Computed values

* Ag2MnGaSe4 (I-4): r2SCAN+rVV10 one-dimensional rms displacement of Ag atoms at 0 K 0.054 Å, one-dimensional rms displacement of Mn atoms at 0 K 0.052 Å, one-dimensional rms displacement of Ga atoms at 0 K 0.048 Å, one-dimensional rms displacement of Se atoms at 0 K 0.048 Å
* CaP2S6 (C2/c, #15): r²SCAN one-dimensional rms displacement of Ca atoms at 0 K 0.063 Å, one-dimensional rms displacement of P atoms at 0 K 0.050 Å, one-dimensional rms displacement of S atoms at 0 K 0.061 Å
* chalcopyrite BeSnAs2 (I-42d, #122): r²SCAN one-dimensional rms displacement of Be atoms at 0 K 0.068 Å, one-dimensional rms displacement of Sn atoms at 0 K 0.037 Å, one-dimensional rms displacement of As atoms at 0 K 0.040 Å
* Cr2O(PO4) (C2/c): r2SCAN+U one-dimensional rms displacement of Cr atoms at 0 K 0.040 Å, one-dimensional rms displacement of P atoms at 0 K 0.037 Å, one-dimensional rms displacement of O atoms at 0 K 0.057 Å
* Ag6MgF12 (R-3): r²SCAN one-dimensional rms displacement of Ag atoms at 0 K 0.044 Å, one-dimensional rms displacement of Mg atoms at 0 K 0.052 Å, one-dimensional rms displacement of F atoms at 0 K 0.072 Å
* durangite (NaAl(AsO4)F): r²SCAN one-dimensional rms displacement of Na atoms at 0 K 0.066 Å, one-dimensional rms displacement of Al atoms at 0 K 0.043 Å, one-dimensional rms displacement of As atoms at 0 K 0.033 Å, one-dimensional rms displacement of O atoms at 0 K 0.056 Å, one-dimensional rms displacement of F atoms at 0 K 0.055 Å
* cobalt chromite spinel: r2SCAN+U one-dimensional rms displacement of Co atoms at 0 K 0.039 Å, one-dimensional rms displacement of Cr atoms at 0 K 0.035 Å, one-dimensional rms displacement of O atoms at 0 K 0.050 Å
* Ba2VO4 (P21/c, #14): r2SCAN+U one-dimensional rms displacement of Ba atoms at 0 K 0.039 Å, one-dimensional rms displacement of V atoms at 0 K 0.040 Å, one-dimensional rms displacement of O atoms at 0 K 0.068 Å
* Hf3Si2 (P4/mbm, #127): r²SCAN one-dimensional rms displacement of Hf atoms at 0 K 0.029 Å, one-dimensional rms displacement of Si atoms at 0 K 0.045 Å
* MnAl2AsO8 (Cmmm, #65): r2SCAN+U one-dimensional rms displacement of Mn atoms at 0 K 0.034 Å, one-dimensional rms displacement of Al atoms at 0 K 0.043 Å, one-dimensional rms displacement of As atoms at 0 K 0.031 Å, one-dimensional rms displacement of O atoms at 0 K 0.049 Å
* Ca5(PO4)3Br (P63/m): r²SCAN one-dimensional rms displacement of Ca atoms at 0 K 0.050 Å, one-dimensional rms displacement of P atoms at 0 K 0.041 Å, one-dimensional rms displacement of O atoms at 0 K 0.061 Å, one-dimensional rms displacement of Br atoms at 0 K 0.047 Å
* elpasolite K2NaAlH6: r²SCAN one-dimensional rms displacement of K atoms at 0 K 0.062 Å, one-dimensional rms displacement of Na atoms at 0 K 0.068 Å, one-dimensional rms displacement of Al atoms at 0 K 0.055 Å, one-dimensional rms displacement of H atoms at 0 K 0.149 Å
* LaCrOS2 (Pnma): r²SCAN one-dimensional rms displacement of La atoms at 0 K 0.034 Å, one-dimensional rms displacement of Cr atoms at 0 K 0.040 Å, one-dimensional rms displacement of O atoms at 0 K 0.055 Å, one-dimensional rms displacement of S atoms at 0 K 0.049 Å
* RbRa2Ni2F9 (R3m, #160): r2SCAN+U one-dimensional rms displacement of Rb atoms at 0 K 0.048 Å, one-dimensional rms displacement of Ra atoms at 0 K 0.033 Å, one-dimensional rms displacement of Ni atoms at 0 K 0.041 Å, one-dimensional rms displacement of F atoms at 0 K 0.066 Å
* MgFeCrO4 (Imma): r2SCAN+U one-dimensional rms displacement of Mg atoms at 0 K 0.048 Å, one-dimensional rms displacement of Fe atoms at 0 K 0.039 Å, one-dimensional rms displacement of Cr atoms at 0 K 0.036 Å, one-dimensional rms displacement of O atoms at 0 K 0.051 Å
* manganese iodine boracite (F-43c, #219): r2SCAN+U one-dimensional rms displacement of Mn atoms at 0 K 0.047 Å, one-dimensional rms displacement of B atoms at 0 K 0.051 Å, one-dimensional rms displacement of O atoms at 0 K 0.049 Å, one-dimensional rms displacement of I atoms at 0 K 0.039 Å
* wurtzite aluminum nitride: r²SCAN one-dimensional rms displacement of Al atoms at 0 K 0.041 Å, one-dimensional rms displacement of N atoms at 0 K 0.047 Å
* ZrFeIrAl (F-43m, #216): r²SCAN one-dimensional rms displacement of Zr atoms at 0 K 0.031 Å, one-dimensional rms displacement of Fe atoms at 0 K 0.039 Å, one-dimensional rms displacement of Ir atoms at 0 K 0.027 Å, one-dimensional rms displacement of Al atoms at 0 K 0.047 Å
* C54 titanium disilicide: r²SCAN one-dimensional rms displacement of Ti atoms at 0 K 0.037 Å, one-dimensional rms displacement of Si atoms at 0 K 0.049 Å
* Mn4Al3 (C2/m, #12): r²SCAN one-dimensional rms displacement of Mn atoms at 0 K 0.044 Å, one-dimensional rms displacement of Al atoms at 0 K 0.052 Å
* NiSiSe3 (C2/m): r2SCAN+rVV10 one-dimensional rms displacement of Ni atoms at 0 K 0.045 Å, one-dimensional rms displacement of Si atoms at 0 K 0.050 Å, one-dimensional rms displacement of Se atoms at 0 K 0.045 Å
* Y2Fe2Si2C (C2/m): r²SCAN one-dimensional rms displacement of Y atoms at 0 K 0.036 Å, one-dimensional rms displacement of Fe atoms at 0 K 0.038 Å, one-dimensional rms displacement of Si atoms at 0 K 0.048 Å, one-dimensional rms displacement of C atoms at 0 K 0.056 Å
* Sr2CuO2F2 (I4/mmm): r²SCAN one-dimensional rms displacement of Sr atoms at 0 K 0.038 Å, one-dimensional rms displacement of Cu atoms at 0 K 0.039 Å, one-dimensional rms displacement of O atoms at 0 K 0.059 Å, one-dimensional rms displacement of F atoms at 0 K 0.061 Å
* ordered MgSnAs0.5P1.5 (C2, #5): r2SCAN+rVV10 one-dimensional rms displacement of Mg atoms at 0 K 0.061 Å, one-dimensional rms displacement of Sn atoms at 0 K 0.039 Å, one-dimensional rms displacement of As atoms at 0 K 0.044 Å, one-dimensional rms displacement of P atoms at 0 K 0.052 Å
* GeV4Te4S4 (F-43m, #216): r²SCAN one-dimensional rms displacement of Ge atoms at 0 K 0.040 Å, one-dimensional rms displacement of V atoms at 0 K 0.045 Å, one-dimensional rms displacement of Te atoms at 0 K 0.038 Å, one-dimensional rms displacement of S atoms at 0 K 0.052 Å
* RbScO2 (R-3m, #166): r²SCAN one-dimensional rms displacement of Rb atoms at 0 K 0.043 Å, one-dimensional rms displacement of Sc atoms at 0 K 0.041 Å, one-dimensional rms displacement of O atoms at 0 K 0.056 Å
* Ti3SiO (Cmcm): r²SCAN one-dimensional rms displacement of Ti atoms at 0 K 0.039 Å, one-dimensional rms displacement of Si atoms at 0 K 0.045 Å, one-dimensional rms displacement of O atoms at 0 K 0.051 Å
* LaMnF5 (C2/c, #15): r2SCAN+U one-dimensional rms displacement of La atoms at 0 K 0.035 Å, one-dimensional rms displacement of Mn atoms at 0 K 0.044 Å, one-dimensional rms displacement of F atoms at 0 K 0.077 Å
* lithium ferrite (P4332, #212): r2SCAN+U one-dimensional rms displacement of Li atoms at 0 K 0.086 Å, one-dimensional rms displacement of Fe atoms at 0 K 0.038 Å, one-dimensional rms displacement of O atoms at 0 K 0.054 Å
* Pd5ZnSe (P4/mmm, #123): r²SCAN one-dimensional rms displacement of Pd atoms at 0 K 0.038 Å, one-dimensional rms displacement of Zn atoms at 0 K 0.046 Å, one-dimensional rms displacement of Se atoms at 0 K 0.039 Å
* Zr4O5N2 (I4cm, #108): r²SCAN one-dimensional rms displacement of Zr atoms at 0 K 0.032 Å, one-dimensional rms displacement of O atoms at 0 K 0.053 Å, one-dimensional rms displacement of N atoms at 0 K 0.051 Å
* CuGaSiSe4 (I-4): r²SCAN one-dimensional rms displacement of Cu atoms at 0 K 0.053 Å, one-dimensional rms displacement of Ga atoms at 0 K 0.044 Å, one-dimensional rms displacement of Si atoms at 0 K 0.049 Å, one-dimensional rms displacement of Se atoms at 0 K 0.043 Å